compound & space group & functional & remark & result \\
\hline
SrCuMnAs2 & I-4m2 & SevenNet-l3i5 (machine-learned potential) & doubtful: it relaxed to a cell whose proportions differ from the given one's by over 8% & C44 15.48 GPa; VRH Poisson's ratio 0.332; isotropic aggregate V$_{P}$ 3.588 km/s; S-wave velocity of the polycrystalline material 1.801 km/s; Debye characteristic temperature from elastic data 219.2 K \\
MgHfAs$_{2}$ & I$\bar{4}$2d & SevenNet-l3i5 (machine-learned potential) & - & C44 13.54 GPa; max. Γ phonon freq. (computed cell) 211.9 1/cm; VRH Poisson's ratio 0.412; isotropic aggregate V$_{P}$ 3.641 km/s; S-wave velocity of the polycrystalline material 1.407 km/s; Debye characteristic temperature from elastic data 156.3 K \\
MgGeN$_{2}$ & P3m1 & PBEsol & - & C44 53.76 GPa; VRH Poisson's ratio 0.284; isotropic aggregate V$_{P}$ 7.381 km/s; S-wave velocity of the polycrystalline material 4.056 km/s; Debye characteristic temperature from elastic data 587.5 K \\
TaNbMo3 & R3m & PET-OMat-S (machine-learned potential) & - & C44 98.83 GPa; VRH Poisson's ratio 0.337; isotropic aggregate V$_{P}$ 5.472 km/s; S-wave velocity of the polycrystalline material 2.715 km/s; Debye characteristic temperature from elastic data 355.1 K \\
ordered AlP$_{0.5}$As$_{0.5}$ & R3m & SevenNet-l3i5 (machine-learned potential) & - & C44 30.84 GPa; VRH Poisson's ratio 0.301; H$_{V}$ (empirical estimate) 5.380 GPa; isotropic aggregate V$_{P}$ 6.438 km/s; S-wave velocity of the polycrystalline material 3.438 km/s; Debye characteristic temperature from elastic data 407.9 K \\
CdMnSeTe & R3m & PET-OMat-S (machine-learned potential) & not the ground state & C44 10.53 GPa \\
Y$_{2}$ScAlN$_{4}$ & R3m & PET-OMAD-S (machine-learned potential) & - & C44 118.7 GPa; VRH Poisson's ratio 0.244; isotropic aggregate V$_{P}$ 7.993 km/s; S-wave velocity of the polycrystalline material 4.652 km/s; Debye characteristic temperature from elastic data 671.6 K \\
CdHgSTe & P3m1 & Stillinger-Weber (force field) & - & C44 19.69 GPa; VRH Poisson's ratio 0.322; isotropic aggregate V$_{P}$ 3.415 km/s; S-wave velocity of the polycrystalline material 1.751 km/s; Debye characteristic temperature from elastic data 189.8 K \\
ordered InP$_{0.6}$Sb$_{0.4}$ & I$\bar{4}$m2 & PBEsol & - & C44 32.47 GPa; VRH Poisson's ratio 0.299; H$_{V}$ (empirical estimate) 3.861 GPa; isotropic aggregate V$_{P}$ 4.121 km/s; S-wave velocity of the polycrystalline material 2.208 km/s; Debye characteristic temperature from elastic data 239.4 K \\
N-melilite La$_{2}$Si$_{3}$N$_{4}$O$_{3}$ & - & MACE-MPA-0 (machine-learned potential) & - & C44 70.81 GPa; VRH Poisson's ratio 0.280; isotropic aggregate V$_{P}$ 7.352 km/s; S-wave velocity of the polycrystalline material 4.061 km/s; Debye characteristic temperature from elastic data 571.9 K \\
CoNiZr$_{2}$O$_{6}$ & R3 & rigid-ion Morse (force field) & - & C44 47.28 GPa; max. Γ phonon freq. (computed cell) 781.9 1/cm; VRH Poisson's ratio 0.327; isotropic aggregate V$_{P}$ 6.468 km/s; S-wave velocity of the polycrystalline material 3.281 km/s; Debye characteristic temperature from elastic data 480.0 K \\
Na2Mn2AsSb & P4mm & SevenNet-l3i5 (machine-learned potential) & not the ground state; doubtful: it relaxed to a cell whose proportions differ from the given one's by over 8% & C44 8.78 GPa \\
HfZrVN3 & P3m1 & PET-OMat-S (machine-learned potential) & - & C44 166.0 GPa; VRH Poisson's ratio 0.263; isotropic aggregate V$_{P}$ 6.665 km/s; S-wave velocity of the polycrystalline material 3.780 km/s; Debye characteristic temperature from elastic data 563.3 K \\
HfMoC & P3m1 & MACE-MPA-0 (machine-learned potential) & - & C44 21.93 GPa; VRH Poisson's ratio 0.382; isotropic aggregate V$_{P}$ 4.966 km/s; S-wave velocity of the polycrystalline material 2.172 km/s; Debye characteristic temperature from elastic data 305.5 K \\
In2Ga3PAs4 & R3m & PET-OMAD-S (machine-learned potential) & - & C44 26.93 GPa; VRH Poisson's ratio 0.280; H$_{V}$ (empirical estimate) 4.731 GPa; isotropic aggregate V$_{P}$ 4.421 km/s; S-wave velocity of the polycrystalline material 2.445 km/s; Debye characteristic temperature from elastic data 279.7 K \\
ordered InP$_{0.5}$Sb$_{0.5}$ & R3m & PET-OMat-S (machine-learned potential) & - & C44 16.94 GPa \\